First-principles data

compound	system	theory	remark	energy change of the surface reaction, each species adsorbed on its own [eV]
the reaction BHBr2* → BBr2* + H* on W(110)	-	optB88-vdW//rev-vdW-DF2	not checked against measurements	-0.02
SiH2I2* dissociation to SiH2I* + I* over I-precovered (5.6 nm⁻²), Si-terminated tetragonal MoSi2(112)	surface cell area 1.24 nm²	r2SCAN+rVV10//rev-vdW-DF2	not checked against measurements; the surface itself rearranges; the layer rearranges into a higher form than its reference, and a lower one may exist; an adsorbed state may be short-lived; the search may have missed a lower arrangement of the layer	0.36